DFT results

r2SCAN meta-GGA gives an O atom (bonded to 1 In and 3 Zn; 3.62 Å from the defect) at an O vacancy holding one H (charge +1; as H on metal; the missing O was bonded to 2 In and 1 Ga; nearest metals Ga at 1.8 Å, In at 2.3 Å, In at 2.4 Å, Ga at 3.3 Å and Zn at 3.4 Å) in low-density amorphous InGaZnO₄ (4.75 g/cm³) (remark: such values missed their lab check; a learned potential made the glass) an electric quadrupole coupling constant C_Q of the O-17 nucleus of 3.12 MHz and an electric field gradient asymmetry parameter of 0.51.